Q: What does SCAN+rVV10 give for As substituting for Se (site 4 of 4) in TaW3S4Se4 [Cm] (1 in 8) (remark: doubtful: it includes the strain energy of another functional's geometry)?
A: The substitution energy is 1.7 eV.

Task: estimate the r2SCAN+D3(BJ)-ATM result for HfZrVS6 [Cm] (remark: doubtful: it includes the strain energy of another functional's geometry).
Answer: formation energy from the elements -1.6 eV per atom

Task: estimate the MACE-MPA-0 (machine-learned potential) result for a Si substitutional on In in damiaoite (PtIn2) (substitution level 1/16).
Answer: substitution energy 0.3 eV

Task: estimate the HSE06 hybrid DFT result for a (010) slab of CaAg3Ga3 [P21/m] (8.7 Å thick film) (remark: doubtful).
Answer: electronic DOS in a window of about ±0.2 eV centered on the Fermi energy 0.346 states/eV per atom